Computed values

rhombohedral Ir2Y3 in R-3 by r²SCAN → formation energy per atom -0.82 eV atom⁻¹
tetragonal MgNa2Sn5 in I-42d by r²SCAN → formation energy per atom -0.19 eV atom⁻¹